DFT results

formula & space group & case & functional & result \\
\hline
monoclinic RbTaOI₂Br₂ & C2, #5 & - & SevenNet-l3i5+D3(BJ) (machine-learned potential) & volume per atom 30.8 Å3/atom \\
W$_2$TiC$_2$ & Immm & on the lattice of TiNb2C2 & PBEsol & DOS within ~0.2 eV of E$_F$ 0.468 states/eV per atom \\
CoCuS$_2$ & P2$_1$/m & - & SCAN+rVV10 & formation energy from the elements -0.49 eV per atom \\
NiPt5Fe2 & I4/mmm & -3.6% biaxial strain in the (001) plane, other dimensions held & LDA & DOS within ~0.2 eV of E$_F$ 1.184 states/eV per atom; near-E$_F$ spin polarization -56.21 %; largest atomic spin magnetic moment 2.897 Bohr magnetons \\
Cu$_2$RhIr & P4mm & - & PBEsol & intrinsic resistivity at 300 K 15.4 μΩ-cm \\
W$_2$ScSi$_2$ & P4/mbm & - & r2SCAN & formation energy from the elements -0.28 eV per atom \\
In$_4$NSbPAs & Cm & +1.5% uniaxial strain along [010], other dimensions held & PET-OMat-S+D3(BJ) (machine-learned potential) & min. optical phonon freq. at Γ (imag. as negative) 36.83 cm-1 \\
MgSO$_4$ & I$\bar{4}$ & +1% uniaxial strain along [001], other dimensions held & HSE06 & avg. NN distance r$_{NN}$ 1.536 Å; distance from oxygen to the closest atom in its first coordination shell 1.458 Å; distance from oxygen to the furthest atom in its first coordination sphere 1.458 Å \\